Simulation summary

Q: What does r2SCAN give for a neutral Ti interstitial in Ti5Mo3N4 (Pmm2) (24-atom cell)?
A: The density of states within about 0.4 eV of the Fermi level is 0.574 states/eV per atom.

Q: What does LDA give for a CrRu₂(10-10) slab (P6₃/mmc, No. 194) (3.6-Å-thick slab)?
A: The density of states within about 0.2 eV of the Fermi level is 1.236 states/eV per atom.

Q: What does PET-OMAD-S (machine-learned potential) give for Ge₄Mo₂Si₄TaW (Imm2, No. 44)?
A: The bulk modulus is 183 GPa.

Q: What does HSE06 give for an AuP₄Sn₅(100) slab (I4/mmm, No. 139) (5.9-Å-thick slab) (remark: doubtful: the cells may differ in a second way, such as a distortion that only some of them made, so their differences needn't come from the stated change)?
A: The work function is 4.61 eV.

Q: What does r2SCAN give for a BiCaRh(010) slab (Pnma, No. 62) (9.3-Å-thick slab)?
A: The mean distance to the nearest neighbour is 2.737 Å, the distance between the film's outermost nuclei is 7.794 Å and the shortest distance between two atoms is 2.614 Å.

Task: estimate the PBEsol result for a Br-on-C substitution (site 2 of 3) in C₅Ti₈ (R-3m, No. 166) (1 out of 10).
Answer: density of states within about 0.4 eV of the Fermi level 0.483 states/eV per atom

Q: What does r2SCAN give for HfNbS₆Zr (P312, No. 149)?
A: The density of states within about 0.2 eV of the Fermi level is 0.480 states/eV per atom.

Q: What does PBEsol give for AgAs₂CuSr₂ (Amm2, No. 38)?
A: The volume is 23.1 Å³/atom.

Q: What does r2SCAN give for a neutral Ge monovacancy (site 2 of 4) in Ge₅Si₂Sn (Amm2, No. 38) (32-atom host supercell, chemical potentials taken from the elemental phases)?
A: The formation energy is 2.90 eV.

Q: What does HLE16 give for CdHg₂S₃ (Cc, No. 9)?
A: The electron effective mass is 0.15 m_e.

Task: estimate the r²SCAN+D3(BJ)-ATM result for Ti3SiC (Pnma).
Answer: formation energy -0.93 eV/atom

Q: What does LDA give for a neutral native Se interstitial in SSeSn (R3m, No. 160) (24-atom host supercell, chemical potentials taken from the elemental phases)?
A: The formation energy is 0.92 eV.

Q: What does HSE06+D3(BJ) give for a Zr-on-Hf substitution in At₄Hf (P-1, No. 2) (1 out of 6) (remark: doubtful: it includes the strain energy of another functional's geometry)?
A: The substitution energy is -0.15 eV.

Task: estimate the optB88-vdW result for Li2BeSi (Imm2).
Answer: volume 11.9 Å³/atom

Task: estimate the PBEsol result for a neutral Al monovacancy (8-fold site) in Al₂Co₂Cu₂HfTi (P-4m2, No. 115) (supercell size: 32 atoms).
Answer: density of states within about 0.4 eV of the Fermi level 0.729 states/eV per atom

Q: What does mTASK give for BaAlSnH (P3m1)?
A: The hole mass (harmonic mean over directions) is 0.189 m_e.